First-principles data

Within LAK on r2SCAN geometries, an O atom (bonded to 1 In, 2 Ga and 1 Zn at 1.92 to 2.28 Å) in amorphous InGaZnO4 of low density (5.53 g/cm³) (defect-free, quenched sample 2) (remark: such values missed their lab check; a learned potential made the glass) is found to have a C_Q (e²qQ/h) of ¹⁷O of 1.90 MHz.
An O atom (bonded to 3 In at 2.06 to 2.10 Å) in amorphous In-Ga-Zn oxide (In:Ga:Zn = 10:1:1) (defect-free, quenched sample 1) was studied in r2SCAN with semicore states (remark: such values missed their lab check; a learned potential made the glass), where its C_Q (e²qQ/h) of ¹⁷O equals 5.60 MHz.